{"formula": "U2Ta", "sg": "P6/mmm", "xc": "MS1", "calculated band gap [eV]": 0.00}
{"formula": "La2W", "sg": "I4/mmm", "xc": "GGA-PBEsol", "density of states within about 0.2 eV of the Fermi level [states/eV per atom]": 1.155, "mean Fermi velocity [10⁵ m/s]": 3.420, "shear modulus (Hill average) [GPa]": 7.52, "Young's modulus (Hill average) [GPa]": 20.97, "elastic constant C11 [GPa]": 74.01, "elastic constant C12 [GPa]": 34.68}
{"formula": "Ge3Si4", "sg": "C2/m", "case": "lattice fixed to that of Pt3Si4", "xc": "GGA-PBEsol", "mean distance to the nearest neighbour [Å]": 2.444, "mean distance from the Ge site to its 8 nearest neighbours [Å]": 2.535}
{"formula": "Hf5S4Se6", "sg": "C2/m", "xc": "DFT-LDA", "remark": "doubtful: it includes the strain energy of another functional's geometry", "formation energy [eV per atom]": -1.56}
{"formula": "Re", "sg": "P63/mmc", "xc": "r²SCAN", "density of states within about 0.2 eV of the Fermi level [states/eV per atom]": 0.666, "mean Fermi velocity [10⁵ m/s]": 5.497}
{"formula": "Ag8In", "sg": "I4/mmm", "xc": "r²SCAN", "density [g/cm³]": 10.14, "mean distance to the nearest neighbour [Å]": 2.884, "lattice constant a [Å]": 8.718, "lattice constant c [Å]": 4.213, "mean distance from the In site to its 12 nearest neighbours [Å]": 2.947}
{"formula": "Ca2Pb2SbPAs2", "sg": "P1", "xc": "r²SCAN", "electron effective mass [electron masses]": 1.05}
{"formula": "C2H6I5SeTa", "sg": "Cmc21", "xc": "PET-OMat-S+D3(BJ) (machine-learned potential)", "remark": "without LO-TO splitting", "highest zone-center phonon [cm⁻¹]": 3095}
{"formula": "La5AgS8", "sg": "I-4", "xc": "GGA-PBEsol", "formation energy [eV per atom]": -1.99}
{"formula": "CsRbNiH4", "sg": "I-4m2", "case": "lattice fixed to that of CsRbPdH4", "xc": "GGA-PBEsol", "remark": "doubtful", "hole mass (harmonic mean over directions) [m_e]": 8.825}
{"formula": "W5Ta", "sg": "P4/mmm", "case": "+2% equibiaxial strain in (001)", "xc": "SCAN", "density of states within about 0.2 eV of the Fermi level [states/eV per atom]": 0.369, "energy relative to the unstrained cell [meV/atom]": 21.04, "mean in-plane stress, positive in tension [GPa]": 10.80}
{"formula": "Co5PbGe", "sg": "P4/mmm", "xc": "MACE-MPA-0 (machine-learned potential)", "volume [Å³ per atom]": 13.8}
{"formula": "C19Cr2Fe3O19Sb2", "sg": "P-1", "case": "-3% axial strain along [010] at fixed cross-section", "xc": "r2SCAN+rVV10", "mean distance to the nearest neighbour [Å]": 1.278, "shortest distance from C to its first shell of neighbours [Å]": 1.141, "longest distance from C to its first shell of neighbours [Å]": 1.149}
{"formula": "CeIn2", "sg": "Cmmm", "xc": "HSE", "magnetic moment [μB per atom]": 0.00}
{"formula": "CdCoF5", "sg": "Immm", "case": "shear strain of +2.4% between the [010] and [001] directions", "xc": "r²SCAN", "largest spin moment on one atom [μB]": 3.263, "energy relative to the unstrained cell [meV/atom]": -0.658, "shear stress [GPa]": 0.012}
{"formula": "Ru4AuGa5", "sg": "P4/mmm", "xc": "r²SCAN", "lattice constant a [Å]": 3.064, "lattice constant c [Å]": 14.97, "density [g/cm³]": 11.22, "mean distance to the nearest neighbour [Å]": 2.582}
{"formula": "GaAl3As4", "sg": "P-43m", "xc": "GGA-PBEsol", "calculated band gap [eV]": 1.05, "experiment": "Ga0.25Al0.75As (alloy, F-43m): band gap = 2.0 eV (300 K, indirect, Schottky barrier photoresponse)"}
{"formula": "Hf2IrPtCu2Al2", "sg": "P-4m2", "case": "lattice fixed to that of Ti2IrPtCu2Al2", "xc": "r²SCAN", "mean distance to the nearest neighbour [Å]": 2.631, "mean distance from the Hf site to its 8 nearest neighbours [Å]": 2.637}
{"formula": "ZrFe2B4", "sg": "Immm", "xc": "SevenNet-0 (machine-learned potential)", "formation energy [eV per atom]": -0.62}
{"formula": "CsGeBiCl6", "sg": "P312", "xc": "HISS", "remark": "without LO-TO splitting", "highest zone-center phonon [cm⁻¹]": 253}
{"formula": "Hf3TiS8", "case": "two-dimensional crystal, ε_biax = +1.5% in plane", "xc": "HSE", "electron affinity [eV]": 5.30}
{"formula": "V3Nb7", "sg": "C2/m", "xc": "GGA-PBEsol", "bulk modulus [GPa]": 182}
{"formula": "ZrTi2V6", "sg": "C2/m", "case": "under 10 GPa pressure", "xc": "GGA-PBEsol", "volume [Å³ per atom]": 13.8}
{"formula": "Hf3ZrFe4", "sg": "I4/mmm", "case": "I4/mmm order with 50% unlike pairs", "xc": "LAK", "remark": "doubtful: it includes the strain energy of another functional's geometry", "formation energy [eV per atom]": 0.10}
{"formula": "Nb2CuAl3", "sg": "R-3m", "xc": "MACE-MPA-0 (machine-learned potential)", "lowest optical phonon at the zone centre (negative if imaginary) [cm⁻¹]": 100.2}
{"formula": "Nb2Os3Sn2", "sg": "R3m", "xc": "HSE", "volume [Å³ per atom]": 17.6}
{"formula": "CaFeIrGe2", "sg": "I-4m2", "case": "+0.75% biaxial strain in the (100) plane", "xc": "r²SCAN", "magnetic moment [μB per atom]": 0.55}
{"formula": "CsGeSbCl6", "sg": "P312", "xc": "GGA-PBEsol", "formation energy [eV per atom]": -1.16}
{"formula": "GaSe2", "sg": "P1", "xc": "HSE", "longest distance from Se to its first shell of neighbours [Å]": 2.497}
{"formula": "HfSc2PdCu2Zn3", "sg": "Amm2", "xc": "r²SCAN", "volume [Å³ per atom]": 16.3}
{"formula": "V2Rh3", "sg": "Immm", "xc": "r²SCAN", "volume [Å³ per atom]": 13.6}
{"formula": "LaFe2Pb", "sg": "P63/mmc", "xc": "DFT-LDA", "volume [Å³ per atom]": 20.5}